DFT results

Within r2SCAN+rVV10, K2SnCl4·H2O (space group #62) is found to have a crystallographic density D_x of 2.75 g/cc, an energy above the lowest-energy combination of other phases of -10 meV atom⁻¹ and an E_coh of 3.43 eV/atom. Within r²SCAN, B82-AlZr2 is found to have a bulk modulus B_0 of 107 GPa. B8Ba24InO24Sb7 (space group #164) was studied in r²SCAN, where its cell volume per atom equals 25.0 Å³ per atom. Within r2SCAN+U, Co6O7(OH)5 (space group P1) is found to have a bulk modulus B_0 of 191 GPa. Within HSE06, CdZn19Sn20N40 (space group P-4) is found to have a ΔE_f of 0.05 eV/atom. Within r2SCAN+rVV10, Al2Ba2La8O3Sb2 (space group #123) is found to have a shear modulus of 31 GPa and a Young's modulus E of 80 GPa. In2Si2O7 (space group C2/m) was studied in r²SCAN, where its high-frequency dielectric constant ε_∞ (r2SCAN) equals 3.22. Within HSE06, a neutral O vacancy in LiLa2NbO6 (space group P21/c) is found to have a net moment change per monovacancy (ΔM_vac) of 0.00 Bohr magnetons. Within r²SCAN, MnO6SrTe (space group #149) is found to have a bulk modulus B_0 of 110 GPa. Within HSE06, zinc-blende aluminum arsenide is found to have a calculated minimum direct energy gap of 2.93 eV. In experiments on AlAs (F-43m), the smallest direct gap is 3.1 eV. Sn13Ge4 (space group Fd-3m) was studied in r²SCAN, where its crystallographic density D_x equals 4.83 g/cc, its energy above the lowest-energy combination of other phases equals 55 meV atom⁻¹ and its E_coh equals 3.32 eV/atom. C2MoN2WZr4 (space group #51) was studied in r²SCAN, where its shear modulus equals 156 GPa and its Young's modulus E equals 388 GPa. GeO5Te (space group #14) was studied in r2SCAN+rVV10, where its calculated minimum direct energy gap equals 1.51 eV. Ca3Ir2 (space group R-3) (compare: mixture) was studied in PBEsol, where its PBEsol equilibrium volume equals 23.68 Å³ per atom, its energy of formation ΔE_f (GGA-PBEsol) equals -0.136 eV/atom and its largest magnetic moment on any atom in GGA-PBEsol equals 0.00 Bohr magnetons. Within a search for surface states (r2SCAN+rVV10), silver beryllium aluminum telluride (AgBeAlTe3) (space group #4) is found to have a semilocal-DFT surface bandgap of 2.04 eV. Within r2SCAN+rVV10, TaNi5PoSe (space group Cmmm) is found to have an electronic DOS g(E_F) of 0.47 per eV per atom.